First-principles data

Ta$_2$VMn$_3$Ga$_3$ intermetallic (Ima2) | GGA-PBE | calculated k-mesh bandgap (can be wider than the actual bandgap, values under 0.1 eV given as 0) 0.00 eV
Rb2Mn6O13 (C2/m) | r²SCAN | calculated k-mesh bandgap (can be wider than the actual bandgap, values under 0.1 eV given as 0) 0.00 eV